At the DFT-PBEsol level, BaAgSi3 [I4mm] shows an electrical resistivity at 300 K of 17.3 μΩ-cm. At the DFT-r2SCAN level, Ti3Ru2In3 [P-62m] shows an electrical resistivity at 300 K of 76.6 μΩ-cm. At the DFT-r2SCAN level, Nb4C2SnS [P-6m2] shows an electrical resistivity at 300 K of 24.8 μΩ-cm. At the DFT-PBEsol level, MoMgZn2 [P4/mmm] (on the lattice of MoAgZn2) shows an electrical resistivity at 300 K of 19.4 μΩ-cm. According to DFT-PBEsol, HfZr2TiN2 [Amm2] has an electrical resistivity at 300 K of 30.6 μΩ-cm. At the DFT-PBEsol level, Zr3Ti3Si2P [P-62m] shows an electrical resistivity at 300 K of 34.0 μΩ-cm. According to DFT-r2SCAN, Sr2CuSn3 [Cm] has an electrical resistivity at 300 K of 117.6 μΩ-cm. According to DFT-r2SCAN, Ni2AgSn [P63/mmc] has an electrical resistivity at 300 K of 9.7 μΩ-cm.